Calculated properties

[DD-r²SCAN] beta-Ga2O3 (C2/m), S on O's site next to a vacancy of Ga, on the Ga site with 4 O neighbours at a mean 1.84 Å and the O site with 3 Ga neighbours at a mean 1.87 Å, net spin 0 μB at charge +1 and 1 μB at charge 0 (remark: one charge is never the lowest (negative U); the same atoms are lower as another defect; a lower electronic state was found; it has rearranged away from the named sites; from an extrapolated curve; such barriers missed their lab check, and real ones can be far lower): classical electron-capture energy barrier from the crossing of the configuration-coordinate curves, initial charge +1 = 0.44 eV, activation barrier for capture of an electron at charge +1, Marcus model = 0.27 eV
[ωB97X-D3(BJ)] pre-reaction complex of the gas-phase ligand exchange TaH₂I₃ + BH₃ → TaH₃I₂ + BH₂I, singlet state: B–I distance (bond formed in the reaction) = 3.64 Å, Mayer bond order (MBO) of the B–I bond created during the reaction = 0.00
[r2SCAN] tungsten carbide W₂C (No. 162), substitutional K on the W site: QTAIM atomic charge q(K) = 0.52 e, K magnetic moment = 0 μ_B, Ω_rel = 9.2 Å3, nearest K–C separation = 2.29 Å, nearest K–W separation = 2.90 Å
[HSE06] ZB GaAs, substitutional W on the Ga site, charge +1, spin 1, about Td symmetry, nucleus: W with 4 As at 2.46 Å, part of the defect and with the most spin (remark: transition-metal guests' couplings missed their lab check; much of the isotropic part may be the PAW potential's error; the PAW potential made test molecules' isotropic parts too large; the orbital term is left out, and may be large; the isotropic part lacks core polarization; in a test radical the isotropic part was over 25% off the all-electron value): ¹⁸³W hyperfine tensor principal value of smallest magnitude = -50.2 MHz, principal ¹⁸³W hyperfine coupling constant (second largest in magnitude) = -50.2 MHz, A(¹⁸³W) principal value (largest in magnitude) = -50.2 MHz
[r²SCAN+rVV10] clean Ru(0001), loss peak (mostly the C-H stretch of CH3 bonded to N; the 2nd highest in wavenumber of 3 such) in the infrared difference spectrum (after less before, reacting groups only, field normal to the surface, 20 cm-1 line width) of the step NMe2* → NMe* + CH3* (earlier: NMe2 is adsorbed alone), A_cell = 1.0 nm² (remark: not checked against measurements; the product may have lower forms): per-cell reduction in infrared intensity IIR, from peak height as a single-line equivalent = 7.6 km/mol
[rev-vdW-DF2] β-Si3N4(0001) with 6.0 NH2 and 6.0 NH per nm², band of the wag of NH2 bonded to Hf and Si (the 3rd highest in wavenumber of 4 such; one mode per cell) at the reacting site after the step N-H* + HfI4 → N-HfI3* + HI, 1.5 nm² cell (remark: not checked against measurements; the product may have lower forms): infrared intensity per cell for polarization perpendicular to the surface = 43 km/mol
[LAK on r²SCAN geometries] amorphous InGaZnO4, Ga atom (neighbours O at 1.83, 1.90 and 1.91 Å; H at 1.52 Å; nearest metal Zn at 2.85 Å; 1.52 Å from the defect) at an O vacancy holding one H (charge -1; as H on metal; the missing O was bonded to 1 In, 1 Ga and 1 Zn; nearest metals Zn at 1.7 Å, In at 1.9 Å, Ga at 2.3 Å, Ga at 2.6 Å and Ga at 3.1 Å) (remark: such values missed their lab check; a learned potential made the glass; it may ionize in a larger cell; metals trap two of the electrons, and in HSE06 such forms are almost never as stable as charge +1): ⁷¹Ga quadrupole coupling C_Q (eQV_zz/h) = -36.4 MHz, quadrupole asymmetry parameter η = 0.42
[LAK ΔSCF on r²SCAN geometries] a-GaZnO (Ga:Zn = 5:1), Ga atom (with a share of the trapped electrons; neighbours O at 1.89, 1.90, 1.95 and 2.10 Å; nearest metal Ga at 2.38 Å; 1.45 Å from the defect) at an O vacancy with one H 3.9 Å away (charge -1; as H on metal; the missing O was bonded to 2 Ga and 2 Zn; the metals nearest to the vacant site are Ga at 1.4 Å, Ga at 1.7 Å, Ga at 2.1 Å, Ga at 3.0 Å and Ga at 3.6 Å) (remark: not checked against measurements; a learned potential made the glass; metals trap two of the electrons; without the cell's charged background, about 0.2 eV higher per unit of positive charge): Ga 2p chemical shift in binding energy, referenced to the average of all Ga sites in the defect-free film = -0.88 eV
[HSE06 on r²SCAN geometries] amorphous oxide with a metal composition of In:Ga:Zn = 1:3:2, In atom (bonded to 5 O at 2.02 to 2.59 Å), pristine structure from quench run 6 (remark: such values missed their lab check, which had only other elements; a learned potential made the glass): ¹¹⁵In C_Q = -252 MHz
[transition-state theory with Eckart tunneling on r²SCAN-D4//ωB97X-D3(BJ)] protonolysis reaction SiH(CH₃)(NH₂)₂(g) + NH₃(g) → SiH(NH₂)₃(g) + CH₄(g) (remark: the same calculation in ωB97M-V missed its lab check on rates): log10 k_HPL at 100 °C (k in cm³/molecule/s) = -35.7, log10 k_HPL at 200 °C (k in cm³/molecule/s) = -31.4, log10 k_HPL at 300 °C (k in cm³/molecule/s) = -28.4, log10 k_HPL at 400 °C (k in cm³/molecule/s) = -26.3
[r²SCAN ΔSCF on r²SCAN+rVV10 geometries] α-cristobalite SiO₂(101) with 4.9 Q³ silanols/nm², C atom (in C10H15Sr; bonded to 3 C and Sr; one of 5 alike) of reacted Sr(C5Me5)2 (split into C10H15Sr (on O) and C10H16 (with H from the slab, with no bond to the surface)), 0.61 nm⁻² coverage (remark: its lab check passed, but had no case like this; other products may be lower): C 1s core-level binding energy (CLBE, from the surface's pre-adsorption vacuum level, aligned to one measured peak) = 288.53 eV
[r2SCAN] BaF2 (Fm-3m), fluorite-type structure, in tension along [100], other stresses relaxed (remark: past the first instability in r2SCAN): spacing of the F-F neighbours stretched most by the load at 32.5% strain in tension = 4.104 Å, spacing of the F-F neighbours stretched most by the load at 35% strain in tension = 4.181 Å, spacing of the F-F neighbours stretched most by the load at 37.5% strain in tension = 4.259 Å, spacing of the F-F neighbours stretched most by the load at 40% strain in tension = 4.336 Å, spacing of the F-F neighbours stretched most by the load at 42.5% strain in tension = 4.414 Å, spacing of the F-F neighbours stretched most by the load at 45% strain in tension = 4.491 Å
[r²SCAN+rVV10] individual N atom on the (110) surface of Rh (remark: this method missed its lab check on barriers; the slab's magnetism may be an artefact): hopping barrier along the easiest diffusion direction = 0.538 eV
[RPBE + transition-state theory with a kT/h prefactor] near-interface Si dangling bond with one Ge and two Si back-bonds at SiO₂-covered Si₀.₅Ge₀.₅(001) strained to Si, 0.8 Å into the Si0.5Ge0.5 from interface 2, total charge 0, reaction: Si-H + H′2 → Si-H′ + HH′ (remark: one path at one site in one model; the same calculation in HSE06 missed its lab check): decadic logarithm of the forward rate constant in 1/s, corrected for zero-point energy, at 125 °C = -15.2, decadic logarithm of the forward rate constant in 1/s, corrected for zero-point energy, at 400 °C = -3.5, decadic logarithm of the ZPVE-corrected rate constant of the reverse reaction in s⁻¹ at 125 °C = -9.9, decadic logarithm of the ZPVE-corrected rate constant of the reverse reaction in s⁻¹ at 400 °C = -0.4
[LAK on r²SCAN geometries] amorphous In-Ga-Zn oxide (In:Ga:Zn = 1:4:1), Zn atom (bonded to 5 O; 3.83 Å from the defect) at interstitial H (charge -1; as H on metal; nearest metals Ga at 1.6 Å, Zn at 1.8 Å, Ga at 2.8 Å, Ga at 2.9 Å and In at 3.1 Å) (remark: such values missed their lab check; a learned potential made the glass; usually not the lowest form at this charge; includes a lasting rearrangement of the glass): ⁶⁷Zn C_Q = 19.0 MHz
[r2SCAN] amorphous oxide with a metal composition of In:Ga:Zn = 2:1:3, O atom (bonded to 3 In; 2.97 Å from the defect) at an O vacancy (charge +2; the missing O was bonded to 3 In and 1 Ga; nearest metals In at 2.2 Å, In at 2.3 Å, In at 2.5 Å, Ga at 2.6 Å and Ga at 3.1 Å) (remark: not checked against measurements; a learned potential made the glass; without the cell's charged background, about 0.2 eV higher per unit of positive charge; with the core hole its sign may differ): O 1s binding energy shift in the initial-state approximation, relative to the O mean in the pristine film = -0.20 eV, ΔEB(O 1s, initial state) with respect to the same site in the defect-free cell = 0.04 eV
[optB86b-vdW] a bilayer of α-In2Se3-type Ga2Te3 (fourfold side down) on α-In2Se3-type Ga2Te3 (fourfold side up) sliding from AcBbA BcCaB to AcBbA CaAbC stacking, sites lettered from the bottom, anions in capitals (remark: not checked against measurements; rough, as the gap is nearly or fully closed; a layer's own planes slip at some shifts, so it may keep its form only by symmetry; sensitive to the choice of valence shells): interlayer binding energy = 19.05 meV Å⁻²
[PBEsol + defect scattering theory] Al₃Nb intermetallic (No. 139), complex of a Nb vacancy and O at an interstitial site, Al3Ti-type structure (remark: not checked against measurements; only the initial slope, as a whole at.% may add far less): orientationally averaged specific residual resistivity (dilute limit) = 90.0 μΩ cm per at.%
[HSE06 ΔSCF on r²SCAN+rVV10 geometries] aminated m-HfO₂(001) with 3.8 bridging NH₂/nm² and 3.8 bridging OH/nm², C atom (bonded to 3 H and O) of intact adsorbed MeOH, 0.95 nm⁻² coverage (remark: its lab check passed, but had no case like this; the surface is metastable, as it has a lower form): C 1s core-level binding energy (CLBE, from the surface's pre-adsorption vacuum level, aligned to one measured peak) = 291.87 eV
[r²SCAN-D4/SMD//B3LYP-D4 with no outer waters] the aqueous equilibrium [Ga(C6H4O2)2(H2O)]⁻ + C6H4O2²⁻ ⇌ [Ga(C6H4O2)3]³⁻ + H2O, ligand, in any protonation state: catecholate (remark: the same calculation in ωB97M-V/SMD missed its lab check; the method's mean absolute error on like measurements is 10.1 log units): log₁₀ K_bind (25 °C) = 20.9
[r²SCAN+rVV10] H/Ag(111) with 10.4 H atoms nm⁻² adsorbed on the originally clean surface, A = 0.86 nm² per surface cell: average net Bader charge of H adatoms in fcc hollows, each bound to 3 Ag = -0.22 e, ⟨d(H–Ag)⟩ for added H with 3-fold Ag coordination in an fcc hollow = 1.883 Å
[ωB97M-V/SMD//B3LYP-D4] Hf–N hydrolysis step in wet etching of surface-oxidized hafnium nitride by pure water (Hf(OH)₃-NH₂ cluster), hydrolysis in pure H₂O, 3 explicit waters in addition to the reactants (remark: this method missed its lab check; includes the metal's uptake of water; the metal may hold too few waters): G(reactant complex) − G(separated reactants) at 25 °C = -121.8 kJ/mol, relative Gibbs free energy of the Hf–N cleavage TS at 25 °C (separated reactants = 0) = -75.3 kJ/mol, free energy of the product complex with respect to the isolated reactants at 25 °C = -107.3 kJ/mol
[HSE06] wurtzite GaN, complex of substitutional Li on the Ga site and substitutional Fe on the Ga site, charge +1, spin 3, about Cs symmetry, nucleus: Ga with 4 N at 1.93 to 1.96 Å, 3.2 Å from the atom with the most spin, mean of 2 alike, the higher in isotropic coupling's size of 2 such (remark: may be spin-contaminated): ⁶⁹Ga nuclear quadrupole coupling eQV_zz/h = 12.0 MHz, η = 0.48, spin-up minus spin-down electron count in the atom's Voronoi cell = 0.017 electrons, s-orbital spin population in the atom's PAW sphere = 0.005 electrons, p-orbital spin population in the atom's PAW sphere = 0.016 electrons, d contribution to the site's PAW-sphere spin magnetisation = -0.001 electrons
[PBE0-D3(BJ)//ωB97X-D3(BJ)] gas-phase reaction HfCp2Cl2 + Si(OSiH3)3 → HfCp2Cl + SiCl(OSiH3)3, second reactant: a molecular model of an E′ centre, which is a threefold Si with an unpaired electron; surface modeled: silica (remark: not checked against measurements; strong spin-orbit coupling is left out): reaction enthalpy ΔHr (298 K) = -45.0 kJ/mol